We ran r2SCAN meta-GGA on the Ba-Ba pair (Ba_Hf–Ba_Hf) in baddeleyite-type hafnium oxide (charge 0, on the O site with 3 Hf at 2.04 to 2.14 Å, atom: Ba with 10 O at 2.34 to 3.25 Å, part of the defect) and found that its Ba Bader charge q (ground state) is 1.58 e.